Computed values

When a (100) surface slab of TaNb₈ (about 10 Å thick, with Cr for the outermost Nb) is calculated with PBEsol, the work function is 3.8 eV.